DFT (r2SCAN) predicts that PbTcO4 (P21/c) has a Pb 6s projected DOS at the Fermi level (states/eV per Pb atom) of 0.009, a Pb 6p projected DOS at the Fermi level (states/eV per Pb atom) of 0.036, a Tc 4d projected DOS at the Fermi level (states/eV per Tc atom) of 0.40 and an O 2p projected DOS at the Fermi level (states/eV per O atom) of 0.091. DFT (r2SCAN) predicts that tetragonal MnCrV (P4mm, #99) has a volume-normalized absorption cross section of a small nanosphere in water (400–700 nm) of 9.8 μm²/μm³ and a volume-normalized absorption cross section of a small nanosphere in water (700–1350 nm) of 3.9 μm²/μm³. DFT (r2SCAN) predicts that Zr2CuGe4 (Cmcm) has an interband ε<sub>2</sub> averaged over 800–2500 nm of 36. DFT (r2SCAN) predicts that cubic GaPdIrSc (F-43m, #216) has a Sc 3d projected DOS at the Fermi level (states/eV per Sc atom) of 0.44, an Ir 5d projected DOS at the Fermi level (states/eV per Ir atom) of 0.56, a Pd 4d projected DOS at the Fermi level (states/eV per Pd atom) of 0.37, a Ga 4s projected DOS at the Fermi level (states/eV per Ga atom) of 0.050 and a Ga 4p projected DOS at the Fermi level (states/eV per Ga atom) of 0.38.